Simulation summary

Task: estimate the rev-vdW-DF2 result for an ordered monolayer of the amine C12H27N (R-NH2 → RNH2*, R = dodecyl) on bare Pt(111) (5 molecules per nm², 1 per cell).
Answer: number of tail bonds in the gauche conformation 0 per cell, mean count of surface attachment bonds 1 per molecule and N–Pt adsorption bond length (N of the molecule, Pt of the surface) 2.16 angstrom

Q: What does RPBE on r2SCAN geometries give for a chromium interstitial defect in Mo3Si (trimolybdenum silicide) [Pm-3n] (remark: not checked against measurements)?
A: The dissolution energy of Cr, referenced to bulk Cr is 5.55 eV.

Task: estimate the DFT (r2SCAN) result for magnesium segregated at the Ru(0001)∥Si-terminated 3C-SiC(111) coincidence interface (solute coverage 1 atom per 0.76 nm², 4:3 coincidence cell, 30° rotation, SiC strained 1.4% and 1.4%) (remark: not checked against measurements; an idealized interface, with no sites tried inside the SiC; includes a transfer of charge that parted faces wouldn't have).
Answer: surface segregation energy E_seg^surf relative to substitution in bulk Ru, solute on the SiC fracture surface (negative if bound) -1.68 eV

Q: What does DFT-PBEsol give for the band of the bend of CH bonded to two C and Hf (mixed with the C-C stretch of CH bonded to two C and Hf; the 2nd highest in wavenumber of 5 such; 4 modes per cell) at the reacting site after the step O-H* + Hf(MeCp)2Me(OMe) → O-Hf(MeCp)2(OMe)* + CH4 on α-cristobalite SiO2(101) with a single-silanol density of 4.9 nm⁻² (cell covering 1.6 square nanometres) (remark: not checked against measurements; another conformer than in r2SCAN+rVV10; the product may have lower forms)?
A: The per-cell infrared absorption intensity for light polarized normal to the surface is 35 km/mol.

Q: What does harmonic transition-state theory on RPBE//rev-vdW-DF2 give for dissociation of adsorbed Ir(acac)(CO)2 into adsorbed Ir(acac)(CO) and CO on Ir(211) holding 4.4 Al adatoms per nm² (1.82 nm² cell, acac: acetylacetonate) (remark: only an estimate, as no saddle converged; may be too fast, as any rise to the separated fragments isn't counted)?
A: The log10 of the probability of reaction per surface impingement from the gas at 300 °C is -2.5.

Task: estimate the harmonic transition-state theory on optB88-vdW//rev-vdW-DF2 result for the reaction Mo(OH)Cl4* + H* → MoCl4* + H2O* on Si-terminated Mo5Si3(110) (remark: the same calculation in rev-vdW-DF2 missed its lab check on barriers; a bond is so stretched that an adsorbate may be little more than its pieces; the barrier may be far too high, as the path may not begin at the reactant's lowest pose; only an estimate, as no saddle converged; further bonds break past the saddle).
Answer: log10(k_rev/s⁻¹) at 300 °C, per site at unit coverages 3.9

Q: What does r2SCAN+rVV10 + harmonic transition-state theory on rescaled r2SCAN geometries and vibrations give for I migration by the interstitial mechanism in RhSi [Pnma] (at rest I takes a site of Si and pushes that atom out, in the fastest direction, along [010], under 1 bar each of HI and H2, as if the solution stayed dilute and no compound formed) (remark: not checked against measurements; the lowest interstitial has a host atom off its site, which may take a high barrier to reach; the small cell strains the interstitial, raising its energy; the small cell strains the saddle, raising its energy; one saddle of the network is mostly a move of host atoms, with an assumed prefactor; a lower path may have been missed)?
A: The log10 permeability in atoms/(m·s) at 100 °C is -103.4, the log10 permeability in atoms/(m·s) at 400 °C is -50.0 and the log10 permeability in atoms/(m·s) at 800 °C is -25.2.

Task: estimate the ωB97M-V with measured sublimation enthalpies and rev-vdW-DF2's formation energy of the solid result for the reaction 5 Ti(CH3)2Cp2(g) + 3 SiH3CH3(g) → Ti5Si3(s) + 10 CpH(g) + 13/2 C2H4(g) + 6 H2(g) (remark: this method missed its lab check).
Answer: heat of reaction at 298 K (ΔH) 7.56 eV

Task: estimate the r2SCAN molecular dynamics result for one impact of a neutral 50 eV Ar atom on Si(100)-(2×1) with Br-saturated dimers (1 Br on each dimer Si) (incidence at 75° to the normal, projectile path 1.18 Å from Br raised 2.1 Å above the top and 0.66 Å from Br raised 2.1 Å above the top, 0 K slab, depths from the highest atom of the host, negative above it) (remark: one trajectory, not a mean).
Answer: lattice kinetic energy of the slab at time 25.9 fs 0.00 eV, lattice kinetic energy of the slab at time 30.1 fs 0.00 eV, lattice kinetic energy of the slab at time 63.8 fs 0.25 eV, lattice kinetic energy of the slab at time 79.4 fs 1.10 eV, lattice kinetic energy of the slab at time 94.7 fs 3.19 eV and lattice kinetic energy of the slab at time 129.8 fs 1.74 eV

Q: What does r2SCAN on HSE06 geometries give for the vacancy–zinc complex (Va_N–Zn_Al) in 2H-aluminum nitride (charge +1, spin 1/2, about Cs symmetry, nucleus: N with 4 Al at 1.85 to 1.91 Å, 1.85 Å from the atom with the most spin, mean of 2 alike) (remark: in a test radical the isotropic part was over 25% off the all-electron value)?
A: The a_iso(¹⁴N) is 6.00 MHz and the ¹⁴N anisotropic hyperfine constant b (A∥ = a + 2b) is 1.67 MHz.

Task: estimate the r2SCAN+rVV10 result for F-covered 4H-SiC(11-20) (bare starting surface, 7.5 F nm⁻²) (simulation cell with a 1.07 nm² cross-section parallel to the surface).
Answer: number of broken back bonds per cell 0

Q: What does rev-vdW-DF2//r2SCAN+rVV10 give for the reaction Hf* + 4 F* + 4 SiH4(g) → Hf vacancy + HfH4(g) + 4 SiH3F(g) at a top Hf atom (originally bonded to 6 F) on amorphous HfOF2 (1.39 nm² cell) (remark: r2SCAN+rVV10 missed its lab check on which materials etch; one site of one small amorphous model)?
A: The overall reaction energy, normalised to the number of atoms removed is 7.26 eV.

Q: What does harmonic transition-state theory on optB88-vdW//rev-vdW-DF2 give for the reaction Rh(C2H4)(Cp)* → Rh(Cp)* + C2H4* on Rh(111) (remark: the same calculation in rev-vdW-DF2 missed its lab check on barriers; an adsorbate's ring lies on the surface, and has nearly left its metal)?
A: The base-10 logarithm of the forward reaction rate constant in s⁻¹ at 200 °C is 7.9, the base-10 logarithm of the forward reaction rate constant in s⁻¹ at 300 °C is 8.7 and the base-10 logarithm of the forward reaction rate constant in s⁻¹ at 400 °C is 9.3.

Task: estimate the r2SCAN-D4/SMD//B3LYP-D4 with 12 explicit outer waters result for the aqueous reduction reaction [Ni(NH3)5(H2O)]³⁺ + e⁻ ⟶ [Ni(NH3)5(H2O)]²⁺ (remark: the method's mean absolute error on like measurements is 0.30 V).
Answer: standard electrode potential vs SHE 1.07 V

Task: estimate the r2SCAN on r2SCAN+rVV10 geometries result for the reaction Si-O + HCl → Si-Cl + H-O of one molecule with one Si-O bond in SiOₓ (amorphous, x = 1.5, cell formula Si44O66) (min. found across such bonds) (remark: barely checked against measurements; the glass is a bond-switching model; probably about 0.2 eV too low, to judge by coupled cluster on molecules).
Answer: transition-state energy relative to the gas-phase molecule and pristine glass 0.51 eV

Task: estimate the optB88-vdW//rev-vdW-DF2 result for the dissociation of SiCl3* into SiCl2* and Cl* on the Si-terminated HfSi(210) surface (lattice parameters b < c < a) (remark: the same calculation in rev-vdW-DF2 missed its lab check).
Answer: activation barrier relative to the adsorbed reactant 0.07 eV

Q: What does DFT (LDA) give for tetragonal (P42/nmc) Hf0.5Zr0.5O2 co-doped with 9.38 at.% Al and 9.38 at.% V (cation basis) (stress-free, Hf13Zr13Al3V3O64 SQS supercell, one configuration) (remark: the same calculation in r2SCAN+rVV10 missed its lab check; the tetragonal cell is distorted, and is tetragonal only on average)?
A: The energy relative to the polar orthorhombic Pca2_1 phase is -42.7 meV per formula unit.

Q: What does detailed balance with unit sticking on r2SCAN+rVV10//rev-vdW-DF2 give for BH2N(C(CH3)(NCH3))(CH3)(ad) on the cobalt (0001) crystal face (remark: the same calculation in rev-vdW-DF2 missed its lab check on binding energies; a lower, chelated state may have been missed)?
A: The log₁₀ of the desorption rate coefficient in s⁻¹ at 400 °C is -0.6.

Task: estimate the hybrid DFT (HSE06) result for the vacancy–boron complex (Va_Ge–B_Ge) in zinc-blende Si0.5Ge0.5 (ordered compound, not a random alloy, M_tot(q = -1) = 0 μB, M_tot(q = -2) = 1 μB, q = -1 in a local, not global, energy minimum) (remark: the same atoms are lower as another defect; the spin is unsure; the pair isn't bound at some charges).
Answer: mass-weighted lattice relaxation ΔQ between the -1 and -2 charge states 1.81 amu^½ Å and peak atomic displacement for the -1/-2 charge-state pair 0.29 angstrom

Task: estimate the PBE0-D3(BJ)//ωB97X-D3(BJ) result for the gas-phase oxidative-addition pathway from IrCl(CO)2 + CH3CH2I to Ir(C2H5)ClI(CO)2 (remark: the same calculation in ωB97M-V missed its lab check on transition metals' reaction enthalpies).
Answer: ΔH_rxn at 298 K -120.1 kJ mol⁻¹

Q: What does r2SCAN+rVV10 give for the reaction N-SiH3* + N2H4 → N-SiH2(NHNH2)* + H2 (co-reactant's ligand exchange; following N-H* + SiH3(NiPr2) → N-SiH3* + HNiPr2; the grafted Si is bonded to one NH of the surface) on β-Si3N4(0001) with 6.0 NH2 and 6.0 NH per nm² (1.50 nm² cell)?
A: The difference in surface-normal dipole per cell, reacted surface without any gaseous product minus the step's starting surface (positive towards the vacuum) is -0.05 e Å.

Task: estimate the r2SCAN+rVV10 result for the reaction Se-Se + H2 → Se-H + H-Se of one molecule with one Se-Se bond in GeSe2 (amorphous) (at one 2.31 Å bond picked for a low transition state and for a low product, with the attacked Se bonded to 1 Se and 1 Ge, and the leaving Se to 1 Se and 1 Ge at an angle of 100° to the bond) (remark: barely checked against measurements; a learned potential made the glass; other bonds change too; probably about 0.2 eV too low, to judge by coupled cluster on molecules; the highest of 2 saddles; a higher saddle may lie on the way).
Answer: transition-state energy relative to the gas-phase molecule and pristine glass 0.87 eV and activation energy relative to the molecule's lowest-energy state next to the bond 0.97 eV

Task: estimate the hybrid DFT (HSE06) result for a gold atom occupying a bismuth lattice site in orthorhombic strontium bismuth tantalate [Cmc2_1].
Answer: highest stable charge state 4 e and lowest stable defect charge state -2 e

Q: What does optB88-vdW//rev-vdW-DF2 give for Al–F bond cleavage in surface-bound Al(CH3CH(CH2)CH3)2F, giving adsorbed Al(CH3CH(CH2)CH3)2 and adsorbed F, on Al-terminated D023 ZrAl3(110) (remark: the same calculation in rev-vdW-DF2 missed its lab check)?
A: The activation barrier relative to the adsorbed reactant is 0.42 eV and the TS energy vs. gas-phase reactant is -1.41 eV.